| crystal | space group | system | functional | remark | result |
|---|---|---|---|---|---|
| orthorhombic Al9Ru2Y3 | Immm, no. 71 | neutral Al_Y (17-fold site), 28 atoms per supercell | DFT-r2SCAN | doubtful: the average over energy may be far from the value at the Fermi level itself, and can even change the other way | near-Fermi-level density of states (DOS, window half-width ≈ 0.4 eV) 0.371 states/eV per atom |
| orthorhombic NiIr3 | Pmmm, no. 47 | neutral V_Ni, 32 atoms per supercell | TM | - | near-Fermi-level density of states (DOS, window half-width ≈ 0.4 eV) 1.140 states/eV per atom |
| rhombohedral BiRh2MgO6 | R3, no. 146 | - | SCAN | doubtful: the average over energy may be far from the value at the Fermi level itself, and can even change the other way | near-Fermi-level density of states (DOS, window half-width ≈ 0.4 eV) 0.270 states/eV per atom |
| cubic Co4MnTi | F-43m, no. 216 | - | DFT-PBEsol | - | near-Fermi-level density of states (DOS, window half-width ≈ 0.4 eV) 1.175 states/eV per atom; spin polarisation of the electronic states near the Fermi level -39.75 %; largest local magnetic moment (spin contribution) 3.378 Bohr magnetons |
| monoclinic NiGeP3 | Cc, no. 9 | neutral V_Ni, 30 atoms per supercell | DFT-PBEsol | - | near-Fermi-level density of states (DOS, window half-width ≈ 0.4 eV) 0.273 states/eV per atom |
| tetragonal Bi8Cu3La4 | P-4m2, no. 115 | neutral V_Cu (site 1 of 3), 30 atoms per supercell | r2SCAN+SOC | - | near-Fermi-level density of states (DOS, window half-width ≈ 0.4 eV) 0.380 states/eV per atom |
| orthorhombic Cd2Nb3 | Fmmm, no. 69 | - | DFT-PBEsol | - | near-Fermi-level density of states (DOS, window half-width ≈ 0.4 eV) 0.645 states/eV per atom |
| L12 PdCu3 | Pm-3m | - | HSEsol | - | near-Fermi-level density of states (DOS, window half-width ≈ 0.4 eV) 0.246 states/eV per atom |